{"formula": "wurtzite gallium nitride", "case": "Li–Fe complex (Li(Ga)–Fe(Ga)), charge -1, spin 3, about Cs symmetry, nucleus: Ga with 4 N at 1.90 to 1.98 Å, 3.15 Å from the atom with the most spin, mean of 2 alike", "xc": "r2SCAN on HSE06 geometries", "remark": "a state with opposed spins is lower; not HSE06's ground state", "nuclear quadrupole coupling constant (NQCC) of gallium-69 [MHz]": -14.0, "net unpaired spin inside the atomic Voronoi polyhedron [electrons]": 0.019}